Computed values

Calculations on ZrTaN2 [P-6m2, No. 187] with WC yield a formation energy of -1.6 eV per atom.